Calculated properties

With r2SCAN meta-GGA, we obtain for TiSnO4 (I-4m2) a hole Frohlich coupling of 5.43, a hole polaron binding of 422 meV and a mean longitudinal polar phonon of 72 meV.